| Formula | Space group | Theory | Result | experiment |
|---|---|---|---|---|
| NaCaAs | Pnma | DD-r²SCANH with spin-orbit coupling | excess of the least direct gap over the band gap by DD-r2SCANH 0.00 eV | - |
| Rh₃Ca₂Sb | R3̄m, rhombohedral | anisotropic Eliashberg theory in PBEsol | superconducting temperature by anisotropic Eliashberg theory 0.2 K | - |
| Hg₂BiF₅ | Pmc2₁, orthorhombic | an optimally tuned hybrid (PBE-based, with a spin-orbit correction) | calculated excess of the least direct gap over the band gap, by the optimally tuned hybrid 0.02 eV | - |
| AgNO₃ | R3c, rhombohedral | G0W0@r²SCAN (with r²SCAN's spin-orbit coupling added) | calculated least direct gap by G0W0 with spin-orbit coupling 4.58 eV; calculated excess of the least direct gap over the band gap by G0W0 with spin-orbit coupling 0.24 eV | - |
| Ga₂CaAs₂ | R3̄m, rhombohedral | HSE06 hybrid DFT | calculated least direct gap 0.51 eV | - |
| Rh₂CaB₂C | I4/mmm, tetragonal | a learned potential, which relaxed it where DFT didn't | volume, as a learned potential alone relaxes it 12.30 Å³ per atom; formation energy, as a learned potential alone relaxes it -0.385 eV per atom; energy above rivals, as a learned potential alone relaxes it 145 meV per atom | - |
| ThP2O7 | P212121 | r2SCAN meta-GGA | electronic permittivity 2.53; lowest optical vibration at Γ 29 cm⁻¹; highest vibration at Γ, with the longitudinal shift 1233 cm⁻¹ | - |
| tetradymite Bi2Te2S | R-3m | r2SCAN meta-GGA | density 7.03 g/cm³; energy above competing phases -10 meV/atom; cohesive energy 2.74 eV/atom | density = 7.4 g/cm³ (tetradymite) |
| TaAu2 | P6/mmm | r2SCAN meta-GGA | energy of formation -0.04 eV per atom | - |
| HgBr | P3̄m1, trigonal | r²SCAN+rVV10 | electron mass in the lightest direction 0.17 mₑ; electron mass in the heaviest direction 0.27 mₑ; density-of-states mass of the electrons 0.22 mₑ; electrons' distance to the next band at their edge 3.56 eV; electrons' least distance to the next band, among the states near their edge 3.43 eV; hole mass in the lightest direction 0.36 mₑ | - |
| V₃P | Pm3̄n, cubic | a learned potential, quasi-harmonic to first order, on a structure that the potential relaxed and DFT didn't | mean linear thermal expansion at 300 K by a learned potential 7.6 10⁻⁶/K; mean linear thermal expansion from 300 to 1000 K by a learned potential 8.4 10⁻⁶/K; mean Grüneisen parameter at 300 K by a learned potential 1.57; thermal pressure coefficient at 300 K by a learned potential 4.62 MPa/K; thermal expansion along a at 300 K by a learned potential 7.6 10⁻⁶/K; thermal expansion along b at 300 K by a learned potential 7.6 10⁻⁶/K | - |
| Mg2Ga2Se5 | P-3m1 | r²SCAN+rVV10 | density 4.64 g/cm³; energy above competing phases 8 meV/atom; cohesive energy 3.62 eV/atom | - |